Simulation summary

compound	space group	system	method	remark	result
HfZrO4	Pc, #7	biaxially strained by -1.5% in the (001) plane	GLLB-SC	doubtful	CBM effective mass 2.27 m0
1T-HfSe2	-	-	PET-MAD-S 1.6+D3(BJ) (machine-learned potential)	-	volume per atom 25.1 Å³ per atom
Ge2Sc2Te5	R3m, #160	at 1.5 gigapascals	rev-vdW-DF2	-	(V − V0)/V0 -4.212 %
BaSrTi2O6	R3m	+2% biaxial strain in the (0001) plane	r2SCAN+D3(BJ)-ATM	without LO-TO splitting	highest Γ-point phonon frequency 787 cm^-1
CuAu-ordered Ga2AsSb	P-4m2, #115	biaxially strained by +1.2% in the (001) plane	DFT (r2SCAN)	-	softest optical mode frequency at q = 0 (negative if unstable) 68.21 cm^-1
CoZnO2	Cm, #8	-	MACE-MPA-0 (machine-learned potential)	-	polycrystalline shear modulus in the Voigt-Reuss-Hill approximation 36.77 GPa; polycrystalline Young's modulus (Hill) 100.5 GPa; largest normal-mode wavenumber at the simulation cell's Brillouin-zone center 460.6 cm^-1; Poisson's ratio (Hill) 0.367; longitudinal acoustic velocity (polycrystalline average) 5.775 km/s; transverse sound velocity vt of the polycrystalline aggregate 2.648 km/s
Cu2In	Amm2, #38	-	PBE+D3(BJ)	-	D(E) averaged from about 0.2 eV below to about 0.2 eV above EF 0.298 states/eV per atom
Ir6PtNi	P-6m2, #187	-	DFT (PBEsol)	-	formation energy from the elements 0.15 eV/atom
EuH2	Fm-3m, #225	-	PBE+U	-	maximum local spin moment 6.838 Bohr magnetons
ZrTiSn2S8	-	sheet, +4% biaxial strain in its plane	DFT (PBE)	-	CBM effective mass 0.58 m0
NaCuClI	P4/mmm, #123	-	DFT (PBEsol)	-	volume per atom 23.1 Å³ per atom
SnGeSTe	R3m, #160	-	SCAN	-	CBM effective mass 0.23 m0
SnSi4C5	I-4, #82	at 6 gigapascals	DFT (PBEsol)	-	volume per atom 11.0 Å³ per atom
K3MnB2O6	Pnnm	-	PBE+U	-	cell parameter a 7.486 Å; lattice parameter b 10.14 Å; unit cell dimension c 5.057 Å
LiNiP	P4/nmm, #129	-	DFT (PBE)	-	D(E) averaged from about 0.2 eV below to about 0.2 eV above EF 0.697 states/eV per atom
MgZnSe2	R-3m	+2% uniaxial strain along [0001], other dimensions held	DFT (PBEsol)	-	directional harmonic mean hole mass ⟨1/mh*⟩⁻¹ 0.543 m0; ΔE vs. the undeformed cell 3.288 meV/atom; applied uniaxial stress (σ > 0 for tension) 2.485 GPa